DFT results

We ran rev-vdW-DF2//r2SCAN+rVV10 on bis(1-dimethylamino-2-propoxo)copper adsorbed on a full inhibitor layer of (dimethylamino)trimethylsilane (bound by SiMe3(NMe2) + H* → SiC3H9* + C2H7N; 0.7 per nm²) on methylated a-SiO2 slab modeling SiOCH, bearing 2.8 Si-CH3 groups and 1.4 OH groups per nm² (1.45 nm² cell) (remark: not checked against measurements; one patch of a glass that a learned potential made; the slab may have a lower form) and found that its molecular adsorption energy (negative if bound) is -0.79 eV.
We ran rev-vdW-DF2//r2SCAN+rVV10 on MoCl5 adsorbed on a full inhibitor layer of CF3C2H4SH (bound by CF3C2H4SH → C3H4SF3* + ½ H2; 6.1 per nm²) on clean tungsten (110) surface (1.48 nm² cell) (remark: not checked against measurements) and found that its molecular adsorption energy (negative if bound) is -0.29 eV.